DFT results

crystal & space group & theory & result \\
\hline
NaBa$_2$O(BO$_3$) & C2/c & G0W0 with the Bethe-Salpeter equation (from r²SCAN) & calculated optical band gap (G0W0-BSE) 4.27 eV; G0W0-BSE energy of the first direct exciton 4.35 eV; calculated exciton binding energy E$_b$ accounted for in the optical band gap 0.61 eV \\
Mn$_2$NiPd & P4/mmm & GGA-PBE & max. atomic moment 3.48 μ_B; magnetic polarization J 0.00 T; Fermi-level spin polarization magnitude 0.0 %; energy of the lowest non-ferromagnetic order relative to the ferromagnetic state -293 meV per magnetic atom \\
MgCdPo$_2$ & R3m & r²SCAN+rVV10 & mass per unit volume 6.22 g cm⁻³; formation energy ΔE$_{cp}$ relative to the most competing phases 4 meV atom⁻¹; atomisation energy per atom 2.52 eV atom⁻¹ \\
KTaO3 & Pm-3m & G0W0 from r²SCAN, before the exciton & calculated G₀W₀ quasiparticle gap (excitonic effects neglected) 3.90 eV \\